Calculated properties

bare W(110), reaction [C2H5S]* + HfCl4 → Cl* + [C2H5S]HfCl3 at a full inhibitor layer of diethyl disulfide (bound by Et2S2 → 2 C2H5S*; 2.7 per nm²), 1.48 nm² cell, gas at 10 Pa / transition-state theory on rev-vdW-DF2//r²SCAN+rVV10 (remark: not checked against measurements; from a constrained structure, not a true saddle; with estimated vibrations) / log10 of the net turnover frequency in s⁻¹ at 150 °C, neglecting competing reactions: -5.5 / log10 of the net turnover frequency in s⁻¹ at 250 °C, neglecting competing reactions: -4.1 / log10 of the net turnover frequency in s⁻¹ at 350 °C, neglecting competing reactions: -3.5
a-SiO2 with an OH site density of 4.1 sites/nm², reaction O-H* + Ru(dmpd)2 → O-Ru(dmpd)* + Hdmpd (Ru(dmpd)2 = bis(2,4-dimethylpentadienyl)ruthenium) at a full inhibitor layer of bis(dimethylamino)dimethylsilane (bound by SiMe2(NMe2)2 + H* → SiC4H12N* + C2H7N; 2.1 per nm²), 1.45 nm² supercell, gas pressure 10 Pa / transition-state theory on HSE06-D3(BJ)//r²SCAN+rVV10 (remark: not checked against measurements; from a constrained structure, not a true saddle; one patch of a glass that a learned potential made; the separated products may be too high; the slab has a lower form; with estimated vibrations) / log10 of the net turnover frequency in s⁻¹ at 150 °C, neglecting competing reactions: -15.9 / log10 of the net turnover frequency in s⁻¹ at 250 °C, neglecting competing reactions: -13.1 / log10 of the net turnover frequency in s⁻¹ at 350 °C, neglecting competing reactions: -11.3
non-crystalline Si3N4 with 4.3 surface NH2 and 4.3 surface NH per square nanometer, reaction N-H* + Ru(tmm)(CO)3 → N-Ru(CO)3(tmm·H)* (Ru(tmm)(CO)3 = tricarbonyl(trimethylenemethane)ruthenium) at a full inhibitor layer of butanoic acid (bound by nPrCOOH + NH2* → C4H7O2* + NH3; 4.3 per nm²), less one molecule per cell,, 1.16 nm² supercell, gas pressure 10 Pa / transition-state theory on ωB97M-V//r²SCAN+rVV10 (remark: not checked against measurements; its edge-sharing tetrahedra may be unusually reactive; no saddle was found; one patch of a glass that a learned potential made; the product can fall back, so it assumes a further step that takes 1 s; the products lie above the transition state; the slab has a lower form; with estimated vibrations) / log10 of the net turnover frequency in s⁻¹ at 150 °C, neglecting competing reactions: -26.6 / log10 of the net turnover frequency in s⁻¹ at 250 °C, neglecting competing reactions: -24.1 / log10 of the net turnover frequency in s⁻¹ at 350 °C, neglecting competing reactions: -22.4
bare Mo(110), reaction MoO2Cl2 → MoO2Cl* + Cl* at a full inhibitor layer of trichloro(propyl)silane (bound by Si(nPr)Cl3 → SiC3H7* + 3 Cl*; 2.0 per nm²), less one molecule per cell,, 1.54 nm² cell, gas at 10 Pa / transition-state theory on optB88-vdW//r²SCAN+rVV10 (remark: not checked against measurements; an unconfirmed saddle; the inhibitors move aside, over an unknown barrier; the product can fall back, so it assumes a further step that takes 1 s; the reference layer relaxed to a lower form; with estimated vibrations) / log10 of the net turnover frequency in s⁻¹ at 250 °C, neglecting competing reactions: 2.8 / log10 of the net turnover frequency in s⁻¹ at 400 °C, neglecting competing reactions: 2.2 / log10 of the net turnover frequency in s⁻¹ at 550 °C, neglecting competing reactions: 1.8